1. Sn4CuAuNi2 (P-31m): r2SCAN+rVV10 energy of formation -0.17 eV per atom
2. Pb6Si3C (R3m): DFT (LDA) (remark: doubtful: it includes the strain energy of another functional's geometry) energy of formation 0.77 eV per atom